First-principles data

| compound | symmetry | theory | result |
|---|---|---|---|
| C16H12 | P21/c, no. 14 | r²SCAN+rVV10 | hole effective mass at 3° from the normal to the bc plane 2.7 m_0; mh* along b 4.5 m_0; effective mass of holes at 3° to the c-axis 20 m_0 |
| Tl3OBr | P63/mmc | r²SCAN+rVV10 | basal-plane hole effective mass 0.34 m_0; mh* (∥ c) 0.88 m_0 |
| C7H7Cl2N | P21/c | r²SCAN+rVV10 | mh* along b 2.1 m_0; effective mass of holes at 2° to the c-axis 12 m_0; hole effective mass at 2° from the normal to the bc plane 32 m_0 |
| VK2P2S7 | C2/m, no. 12 | r²SCAN+rVV10 | mh* along b 4.6 m_0; mh* (∥ c) 8.0 m_0 |
| Nb2NpO8 | C2/m, no. 12 | r2SCAN | mh* along b 15 m_0 |
| PdCuCsF5 | Imma, no. 74 | r2SCAN | m*h,a 0.52 m_0; mh* (∥ c) 4.2 m_0; mh* along b 8.0 m_0 |
| WCrF6 | R-3, no. 148 | r²SCAN+U | basal-plane hole effective mass 8.9 m_0; mh* (∥ c) 5.6 m_0 |
| CoZnP2O7 | P-1, no. 2 | r²SCAN+U | hole effective mass at 11° from [111] 9.3 m_0; hole effective mass at 14° from [1−10] 13 m_0; hole effective mass at 18° from [01−1] 17 m_0 |
| USr2Rb2O6 | C2/m, no. 12 | r2SCAN | mh* along b 5.5 m_0; hole effective mass at 4° from [101] 5.8 m_0; hole effective mass along [10−1] 8.6 m_0 |
| TaKSi3O9 | P-6c2, no. 188 | r2SCAN | basal-plane hole effective mass 7.3 m_0; mh* (∥ c) 1.1 m_0 |
| HfMgLa2O6 | R-3, no. 148 | r2SCAN | basal-plane hole effective mass 2.9 m_0; mh* (∥ c) 0.79 m_0 |
| Na6Po2O | P-3m1, no. 164 | r2SCAN | basal-plane hole effective mass 1.1 m_0; mh* (∥ c) 1.2 m_0 |